DFT results

a search for other structures (r2SCAN+rVV10, from learned potentials' guesses) run on CsIn4Bi3 (space group P-3m1) finished: height above the crystal of the lowest other structure that a search finds = -40 meV per atom
a search for other structures (HSE06, from learned potentials' guesses) run on NaCaAs (space group F-43m) finished: height above the crystal of the lowest other structure that a search finds = -10 meV per atom
a search for other structures (r2SCAN, from learned potentials' guesses) run on D03 Co3Fe finished: height above the crystal of the lowest other structure that a search finds = -20 meV per atom